1. In-Ga-Zn oxide (amorphous, 1:2:1 metal atomic ratio), Zn atom (bonded to 5 O; 3.61 Å from the defect) at interstitial H (charge +1; as a hydroxyl; nearest metals Zn at 2.4 Å, Zn at 2.5 Å, Zn at 2.7 Å, Ga at 3.1 Å and Ga at 3.1 Å): HSE06 on r2SCAN geometries (remark: such values missed their lab check; a learned potential made the glass) ⁶⁷Zn quadrupole coupling constant (C_Q) 13.6 MHz